Q: What does r²SCAN+rVV10 give for Na3Au in Cmcm?
A: The calculated band gap is 0.00 eV.

Task: estimate the r2SCAN meta-GGA result for TaV3Ru6 in No. 11.
Answer: spin polarization of the current (negative for minority spin) 0.00 %, smallest principal plasma frequency 2.11 eV, largest principal plasma frequency 3.12 eV, resistivity–mean free path product 22.7 10⁻¹⁶ Ω m², product of bulk resistivity and mean free path along the most favourable axis 17.1 10⁻¹⁶ Ω m² and resistivity–mean free path product along the least favorable axis 33.0 10⁻¹⁶ Ω m²

Task: estimate the r²SCAN+rVV10 result for HgGeSe in No. 11.
Answer: magnetic moment per atom 0.00 μB/atom

Task: estimate the HSE06 hybrid DFT result for KLiAgSbSe2S2 in C2.
Answer: calculated min. direct gap 2.03 eV

Task: estimate the HSE06 hybrid DFT result for MgBe2Te3 in No. 36.
Answer: calculated band gap 3.15 eV

Q: What does r2SCAN meta-GGA give for Ba3HfTi2O9 in No. 164?
A: The shear modulus is 114 GPa and the Young's modulus of elasticity is 281 GPa.

Task: estimate the RPBE result for the (110) face of Sc5Ge2S3 in No. 139.
Answer: DFT-RPBE adsorption energy E_ad of molecularly adsorbed H2 -0.07 eV

Q: What does r²SCAN+rVV10 give for Ba5Bi3 in No. 193?
A: The shear modulus is 16 GPa and the Young's modulus of elasticity is 40 GPa.

Task: estimate the r²SCAN+rVV10 result for CuAu-I ordered In0.5Ga0.5As in No. 115.
Answer: D_calc 5.50 g cm⁻³, decomposition energy ΔE_d (compound minus competing phases) 23 meV atom⁻¹ and E_coh 3.33 eV/atom

Q: What does vdW-DF-cx give for ReTcTe4 in P-1?
A: The volume per atom is 24.9 A^3/atom.

Q: What does r²SCAN+rVV10 give for LiHg2Cd8RuS12 in P1?
A: The volume per atom is 24.1 A^3/atom.

Task: estimate the r2SCAN meta-GGA result for Ti10Si5Te2 in No. 68.
Answer: magnetic moment per atom 0.00 μB/atom